{"formula": "MgZrF6", "sg": "Fm-3m", "xc": "HSE06", "computed VBM–CBM gap [eV]": 9.17}